DFT results

CsCNS (Pnma) (-0.5% biaxial strain in the (001) plane) was studied in HSE06@PBE, where its calculated smallest valence-to-conduction band gap at the same k-point equals 5.394 eV.

BeSnAs2 (R3m) was studied in r²SCAN+rVV10, where its calculated electronic band gap equals 0.3 eV.

TiWO5 (Cc) (+1.6% biaxial strain in the (100) plane) was studied in PET-MAD-S 1.6 (machine-learned potential), where its strain energy E_s equals 3.980 meV atom⁻¹ and its direction-averaged in-plane stress σ_ip (positive for tension) equals 3.409 GPa.

Li2VSe2 (Fmm2) was studied in PBEsol, where its D_calc equals 3.700 g cm⁻³, its average distance from each atom to its closest neighbor equals 2.503 angstrom, its lattice parameter along the a axis equals 8.124 angstrom, its lattice parameter b equals 8.387 angstrom and its length of lattice vector c equals 11.74 angstrom.

vanadium aluminum carbide MAX phase (P6_3/mmc) (under uniaxial strain of +2.4% in the [11-20] direction) was studied in SevenNet-l3i5 (machine-learned potential), where its cell volume per atom equals 12 Å³ per atom.

LaAgO2 (R-3m) (+1% uniaxial strain along [0001]) was studied in HSE06@PBE, where its calculated smallest valence-to-conduction band gap at the same k-point equals 4.514 eV.

In the lab, unstrained CsCl (Pm-3m) shows an electronic permittivity of 2.6 (square of refractive index). In the lab, unstrained CsCl (rock-salt, Fm-3m) shows a refractive index of 1.534 (at 589 nm, high-temperature phase). Within PBEsol, rock-salt cesium chloride (Fm-3m) (under uniaxial strain of -0.5% in the [111] direction) is found to have a mean electronic dielectric constant ε_∞ of 2.502, a static refractive index n(0) averaged over directions of 1.582 and a refractive index difference n_e − n_o of 0.000.

Within rev-vdW-DF2, HfNb2O6 (C2) (using the HfTi2O6 cell parameters) is found to have a density of states within about 0.2 eV of the Fermi energy of 0.642 states/eV per atom.